At the DFT (r2SCAN) level, Al at the Σ7 (111) twist grain boundary in fcc Cu (substituting on the most compressed Cu site, one solute atom per 1.16 nm²) (remark: this method missed its lab check) shows a segregation energy from substitutional solution in bulk copper (negative when the solute is bound) of 0.01 eV.
According to DFT (PBEsol), Zr at the coincidence interface of Cu(111) with N-terminated WC-type TaN(0001) (one solute atom per 0.66 nm², matched at 4:3 surface cells, rotated by 30°, TaN strained by -0.6% and -0.6%) (remark: not checked against measurements; an idealized interface, with no sites tried inside the TaN; the two sides sheared, so it depends on the coverage) has an E_seg at the most favorable segregation site, relative to a substitutional site in bulk Cu (negative if bound) of -3.01 eV.
At the DFT (r2SCAN) level, Bi at the Cu/TiN coincidence phase boundary with (111) planes facing each other and Ti-terminated TiN (one solute atom per 0.66 nm², matched at 4:3 surface cells, rotated by 30°, TiN strained by -2.4% and -2.4%) (remark: not checked against measurements; an idealized interface, with no sites tried inside the TiN) shows an E_seg at the most favorable segregation site, relative to a substitutional site in bulk Cu (negative if bound) of -0.40 eV.
At the DFT (r2SCAN) level, Si at the coincidence interface of Cu(111) with Ta-terminated trigonal Ta2N(0001) (substituting on the most compressed Cu site, one solute atom per 0.72 nm², matched at 13:9 surface cells, rotated by 13.9°, Ta2N strained by -1.2% and -1.2%) (remark: not checked against measurements; an idealized interface, with no sites tried inside the Ta2N) shows a segregation energy from substitutional solution in bulk copper (negative when the solute is bound) of -0.45 eV.
At the DFT (PBEsol) level, Si at the coincidence interface of Cu(111) with O-terminated α-quartz SiO2(0001) (one solute atom per 0.66 nm², matched at 4:1 surface cells, rotated by 0°, SiO2 strained by 2.8% and 2.8%) (remark: not checked against measurements; an idealized interface, with no sites tried inside the SiO2) shows an E_seg at the most favorable segregation site, relative to a substitutional site in bulk Cu (negative if bound) of -1.54 eV.
At the DFT (r2SCAN) level, P at the Cu(111)/3C-SiC(111) coincidence interface with Si-terminated SiC (substituting on the most compressed Cu site, one solute atom per 0.72 nm², matched at 13:9 surface cells, rotated by 13.9°, SiC strained by -1.4% and -1.4%) (remark: not checked against measurements; an idealized interface, with no sites tried inside the SiC) shows a segregation energy from substitutional solution in bulk copper (negative when the solute is bound) of -0.08 eV.
At the DFT (r2SCAN) level, Cl at the Cu/β-Si3N4 coincidence phase boundary, (111) plane of Cu against (0001) plane of β-Si3N4 (substituting on the most open Cu site, one solute atom per 0.50 nm², matched at 9:1 surface cells, rotated by 0°, Si3N4 strained by -0.3% and -0.3%) (remark: not checked against measurements; an idealized interface, with no sites tried inside the Si3N4) shows a segregation energy from substitutional solution in bulk copper (negative when the solute is bound) of -1.53 eV.